Simulation summary

RPBE//rev-vdW-DF2 run on reaction Sc(Cp)* → Sc* + (Cp)* on Al/Sc-terminated Al3Sc(111) (remark: a much lower path may exist; DFT didn't follow the whole path) finished: activation barrier relative to the adsorbed reactant = 2.16 eV
RPBE//rev-vdW-DF2 run on CH2CO* dissociation into CH2* and CO* on Ir(211) (remark: the saddle is mainly another motion than the bond's breaking) finished: activation barrier relative to the adsorbed reactant = 0.02 eV, TS energy vs. gas-phase reactant = -1.53 eV
r2SCAN+rVV10//rev-vdW-DF2 run on decomposition TiHCl3* → TiCl3* + H* over Al-terminated γ-TiAl(110) (remark: the same calculation in rev-vdW-DF2 missed its lab check; the slab's lower magnetic state isn't used) finished: activation barrier relative to the adsorbed reactant = 0.60 eV
optB88-vdW//rev-vdW-DF2 run on the reaction CH2C(O)CHNC* → CH2C(CH)O* + CN* on Cu(111) (remark: the same calculation in rev-vdW-DF2 missed its lab check) finished: activation barrier relative to the adsorbed reactant = 1.21 eV
optB88-vdW//rev-vdW-DF2 run on the reaction Mo(CH2CHCH2)Cp(CO)2* → MoCp(CO)2* + CH2CHCH2* on Mo(110) precovered with 11.4 H per nm², 1.75 nm² cell (remark: the same calculation in rev-vdW-DF2 missed its lab check on clean surfaces' barriers; an adsorbed state may be short-lived; the path may rise further; only an estimate, as no saddle converged) finished: activation barrier relative to the adsorbed reactant = 0.25 eV
r2SCAN+rVV10//rev-vdW-DF2 run on dissociation of Al(CH3)3* into Al(CH3)2* and CH3* on the Al/Ni-terminated NiAl(110) surface precovered with 22.4 Ni atoms per nm², surface cell area 0.94 nm² (remark: the same calculation in rev-vdW-DF2 missed its lab check on clean surfaces' barriers; the surface itself rearranges; may include the slab's own magnetism; the program warned about an electronic state; the layer rearranges into a higher form than its reference, and a lower one may exist; an adsorbed state may be short-lived) finished: activation barrier relative to the adsorbed reactant = 0.12 eV
rev-vdW-DF2 run on CH3CH* dissociation to CH2CH* + H* on the CoAl(110) surface exposing both Al and Co (remark: this method missed its lab check) finished: activation barrier relative to the adsorbed reactant = 0.34 eV
rev-vdW-DF2 run on the reaction Ru(CH2CHCHCH2)* → Ru(CH2CHCHCH)* + H* on Ru(10-11) (remark: this method missed its lab check) finished: activation barrier relative to the adsorbed reactant = 0.30 eV
r2SCAN+rVV10//rev-vdW-DF2 run on reaction Rh(acac)(CO)2* → Rh(CO)2* + acac* on Rh(111) precovered with 1.3 acac per nm², 1.57 nm² cell, acac: acetylacetonate (remark: the same calculation in rev-vdW-DF2 missed its lab check on clean surfaces' barriers; the slab's lower magnetic state isn't used) finished: activation barrier relative to the adsorbed reactant = 1.37 eV, TS energy vs. gas-phase reactant = -2.52 eV, ΔETS relative to the clean surface (gas-phase reference for both) = 0.47 eV
r2SCAN+rVV10//rev-vdW-DF2 run on the reaction SiI3N(C(CH3)(NCH3))(CH3)* → SiI2N(C(CH3)(NCH3))(CH3)* + I* on Si-terminated NiSi2(111) (remark: the same calculation in rev-vdW-DF2 missed its lab check; a lower, chelated state may have been missed) finished: activation barrier relative to the adsorbed reactant = 0.07 eV
r2SCAN+rVV10//rev-vdW-DF2 run on the reaction C2H4* → 2 CH2* on Si-terminated PtSi(011) (axes b < a < c) (remark: the same calculation in rev-vdW-DF2 missed its lab check) finished: activation barrier relative to the adsorbed reactant = 2.39 eV, TS energy vs. gas-phase reactant = 0.25 eV
r2SCAN+rVV10//rev-vdW-DF2 run on reaction SiH3Cl* → SiH2Cl* + H* on Si-terminated CoSi2(111) precovered with 5.4 SiCl per nm², surface cell area 1.12 nm² (remark: the same calculation in rev-vdW-DF2 missed its lab check on clean surfaces' barriers; DFT didn't follow the whole path) finished: activation barrier relative to the adsorbed reactant = 0.59 eV, activation barrier for the back reaction starting from separately adsorbed products = 1.55 eV
r2SCAN+rVV10//rev-vdW-DF2 run on reaction Ti(N(CH3)2)3(Cp)* → Ti(N(CH3)2)2(Cp)* + N(CH3)2* on Si-terminated C49-TiSi2(021) (axes a < c < b) (remark: the same calculation in rev-vdW-DF2 missed its lab check) finished: activation barrier relative to the adsorbed reactant = 0.61 eV, TS energy vs. gas-phase reactant = -0.79 eV
RPBE//rev-vdW-DF2 run on CH2CHCH2* → CH2CHCH* + H* on Co(0001) finished: activation barrier relative to the adsorbed reactant = 0.61 eV
rev-vdW-DF2 run on Ir(CH2CHCH2)3* → Ir(CH2CHCH2)2* + CH2CHCH2* reaction on silicon-terminated IrSi(011) (axes b < a < c) (remark: this method missed its lab check; the barrier may be far too high, as the path may not begin at the reactant's lowest pose; DFT didn't follow the whole path) finished: activation barrier relative to the adsorbed reactant = 0.79 eV, TS energy vs. gas-phase reactant = -1.50 eV
rev-vdW-DF2 run on the reaction Mo(N(CH3)2)(NH2)* → Mo(NH2)* + N(CH3)2* on Mo/N-terminated β-Mo2N(001) (remark: this method missed its lab check; the saddle has no imaginary mode on a rigid slab; an earlier saddle may be higher) finished: activation barrier relative to the adsorbed reactant = 1.22 eV
optB88-vdW//rev-vdW-DF2 run on CH3N(CH2)CH2CH(CH3)O* → CH3N(CH)CH2CH(CH3)O* + H* on Ni(111) (remark: the same calculation in rev-vdW-DF2 missed its lab check) finished: activation barrier relative to the adsorbed reactant = 0.73 eV
r2SCAN+rVV10//rev-vdW-DF2 run on elementary step C2H4_ad → 2 CH2_ad on Si-terminated TaSi2(10-12) (remark: the same calculation in rev-vdW-DF2 missed its lab check; the surface itself rearranges) finished: activation barrier relative to the adsorbed reactant = 1.04 eV, TS energy vs. gas-phase reactant = -0.24 eV
RPBE//rev-vdW-DF2 run on the reaction CH2NH2* → CH2NH* + H* on N-terminated ε-TaN(10-11) finished: activation barrier relative to the adsorbed reactant = 1.00 eV
RPBE//rev-vdW-DF2 run on COH(ads) → OH(ads) + C(ads) on Si-terminated Mo5Si3(110) finished: activation barrier relative to the adsorbed reactant = 1.40 eV
optB88-vdW//rev-vdW-DF2 run on F atom transfer from adsorbed MoF5 to the Si-terminated (112) surface of tetragonal MoSi2, leaving MoF4* (remark: the same calculation in rev-vdW-DF2 missed its lab check; further bonds break past the saddle) finished: activation barrier relative to the adsorbed reactant = 0.16 eV, TS energy vs. gas-phase reactant = -2.71 eV
optB88-vdW//rev-vdW-DF2 run on step Al(CH3CH(CH2)CH3)F2* → AlF2* + CH3CH(CH2)CH3* on the Al/Rh-terminated RhAl(110) surface (remark: the same calculation in rev-vdW-DF2 missed its lab check) finished: activation barrier relative to the adsorbed reactant = 0.53 eV, TS energy vs. gas-phase reactant = -1.61 eV
r2SCAN+rVV10//rev-vdW-DF2 run on surface reaction CH3NCH_ads → CH3N_ads + CH_ads on Mo3Si(110), Si termination (remark: the same calculation in rev-vdW-DF2 missed its lab check) finished: activation barrier relative to the adsorbed reactant = 0.96 eV
RPBE//rev-vdW-DF2 run on reaction SiH3I* → SiH3* + I* on Si-terminated ZrSi2(021) (axes c < a < b) finished: activation barrier relative to the adsorbed reactant = 0.08 eV, TS energy vs. gas-phase reactant = 0.16 eV